DFT results

TiHfPt$_{2}$Se$_{8}$ (space group P2/m) | r2SCAN-L (remark: doubtful: it includes the strain energy of another functional's geometry) | E$_{mix}$ (ref. TiPt$_{3}$Se$_{8}$ and TiHf$_{3}$Se$_{8}$, both P2/m) 44.72 meV/atom